Calculated properties

At the PBEsol+DMFT level, a (0001) thin film of Mn₂Ga₂Sn (about 15 Å thick (on the ordered crystal's own axes), with Al for the outermost Ga) shows a largest lasting moment of a d shell in the paramagnet of 2.719 μB and a largest instantaneous moment of a d shell of 3.066 μB.
According to GGA-PBEsol, a neutral Sc vacancy defect (site 3 of 3) in Sc₅O₂ (space group P1̄) (28-atom cell, Sc-rich) has a formation energy of 2.2 eV.